First-principles data

BaMnTeO<sub>6</sub> (P312); r2SCAN+U; K<sub>0</sub>: 103 GPa
Sc<sub>5</sub>Mg<sub>4</sub>Ti (P4/mmm); DFT-r2SCAN; ΔE<sub>f</sub>: 0.01 eV/atom